Calculated properties

formula  symmetry  method  result
PbCuSF  P4/nmm  r2SCAN  electron band mass 0.63 mₑ
Dy2Pd2Cd  P4/mbm  r2SCAN  Im ε_inter at ħω = 3 eV 11; Im ε_inter at ħω = 5 eV 5.8
monoclinic GeSi  P2_1  r2SCAN shifted to the HSE06 gap  calculated absorption onset relative to the band gap 1.32 eV; photon energy at which the direct absorption coefficient reaches 10 μm⁻¹ 2.61 eV; absorption coefficient at 589 nm from direct transitions 0.25 per μm; ideal PCE at 0.5 μm absorber thickness (direct transitions only) 6.9 %
monoclinic SrNi2P3  P2_1/c  r2SCAN  ΔE_hull 42 meV per atom; cohesive energy of the solid 4.29 eV/atom; ρ 4.39 g cm⁻³
monoclinic Li2Mg3NpS6  C2/m  r2SCAN  formation energy per atom -1.70 eV/atom
rhombohedral Cr2AlC  R-3m  r2SCAN  occupation n_3d per Cr atom 5.0; band center ε_3d − E_F of occupied Cr states -2.65 eV; occupation n_3p per Al atom 2.2; band center ε_3p − E_F of occupied Al states -3.54 eV; occupation n_2p per C atom 3.3; band center ε_2p − E_F of occupied C states -4.78 eV
tetragonal KLa5S8  I-4  r2SCAN+SOC  SOC-induced split-off energy of the valence band 0.15 eV; valence-band spin splitting 0.00 meV; spin splitting Δ_CB 0.00 meV
monoclinic TlAg5F6  C2/m  r2SCAN shifted to the HSE06 gap  calculated absorption onset relative to the band gap 0.72 eV; photon energy at which the direct absorption coefficient reaches 10 μm⁻¹ 3.63 eV; absorption coefficient at 589 nm from direct transitions 0.00 per μm; ideal PCE at 0.5 μm absorber thickness (direct transitions only) 2.3 %
Pb2GeBr6  P-31m  r2SCAN shifted to the HSE06 gap+SOC  refractive index in the long-wavelength limit 2.31; electronic dielectric constant 5.32; n at 589 nm 2.47; long-wavelength birefringence 0.096; Δn(589 nm) 0.122; photon energy at which the direct absorption coefficient reaches 1 μm⁻¹ 2.98 eV
RbYCu2Sb2  P-3m1  r2SCAN+rVV10  bandwidth of hyperbolic dispersion 0.38 eV; mean ε2 over 800–2500 nm (interband only, no Drude term) 1.7
Na2RuF6  P42/mnm  r2SCAN  magnetic moment 0.00 μB per atom
cubic Cs2KGdAt6  Fm-3m  r2SCAN+rVV10  saturation magnetization 0.15 T
La2Pt4Ga3  Cmce  r2SCAN  plasma frequency ω_p 2.82 eV; r.m.s. Fermi speed 3.39 ×10⁵ m/s; resistivity–mean free path product (ρλ) 23.0 ×10⁻¹⁶ Ω m²; plasma frequency along the direction where it is lowest 2.45 eV; largest principal plasma frequency 3.15 eV; ρ × λ (best axis) 18.6 ×10⁻¹⁶ Ω m²
monoclinic C10H6Cd2O10  C2/c  r2SCAN+rVV10  ΔE_hull 136 meV per atom; cohesive energy of the solid 5.20 eV/atom; ρ 3.05 g cm⁻³
CrTi(PO4)2  P1  r2SCAN+U  formation energy per atom -2.64 eV/atom
orthorhombic TlLaHgTe3  Cmcm  r2SCAN+rVV10  occupation n_6s per Tl atom 1.9; occupied Tl 6s band center relative to the valence band maximum -4.63 eV; occupation n_6p per Tl atom 1.1; occupation n_5d per La atom 1.9; occupation n_4f per La atom 0.2; occupied La 4f band center relative to the valence band maximum -0.90 eV
hexagonal YAu5  P-62m  r2SCAN  unscreened Drude plasma energy 5.70 eV; minimum Drude plasma frequency over polarization directions 5.16 eV; energy of the lowest plasmon mode 10.26 eV; −ε_1/ε_2 at 633 nm 0.36; total solar absorptance of an opaque surface 37 %; luminous transmittance T_lum for a 10 nm thin film 36 %
hexagonal Tl3Ga9O2S13  P-6  r2SCAN  Pugh's ratio B/G 2.15; longitudinal sound velocity 3.65 km/s; shear sound velocity 1.95 km/s; average speed of sound 2.18 km/s; Debye temperature T_D 231 K; lower limit of lattice thermal conductivity 0.53 W/(m·K)
tetragonal Co3Ir  I4/mmm  r2SCAN  elastic stiffness C11 315 GPa; elastic stiffness C12 185 GPa; elastic stiffness C13 189 GPa; elastic stiffness C33 320 GPa; elastic stiffness C44 153 GPa; elastic stiffness C66 151 GPa
tetragonal Ba2LaFe3O8  P4/mmm  r2SCAN+U  average volume per atom 13.5 Å³/atom
triclinic S2ICl  P-1  r2SCAN+SOC  valence-band spin splitting 0.00 meV; linear-in-k valence-band spin-splitting parameter 0.00 eV Å; spin splitting Δ_CB 0.00 meV; linear spin-splitting coefficient of the conduction band 0.00 eV Å
orthorhombic MgNiRuGa  Pmmm  r2SCAN  Im ε_inter at ħω = 0.5 eV 35; Im ε_inter at ħω = 0.75 eV 28; Im ε_inter at ħω = 1 eV 23; Im ε_inter at ħω = 1.25 eV 20; Im ε_inter at ħω = 1.5 eV 21; Im ε_inter at ħω = 2 eV 18
tetragonal TaMoN  P4/nmm  r2SCAN  EFG tensor eigenvalue V_zz for Ta 4.03 ×10²¹ V/m²; η_Q(Ta) 0.00; modulus of the tantalum nuclear quadrupole coupling e²Qq/h 309 MHz; highest nuclear quadrupole resonance frequency of tantalum 66.2 MHz; EFG tensor eigenvalue V_zz for Mo 5.26 ×10²¹ V/m²; η_Q(Mo) 0.00
orthorhombic Ba2CrF6  Cmce  r2SCAN+U shifted to the HSE06 gap  refractive index n_a at 589 nm 1.58; refractive index along the b axis at 589 nm 1.60; c-axis refractive index at 589 nm 1.61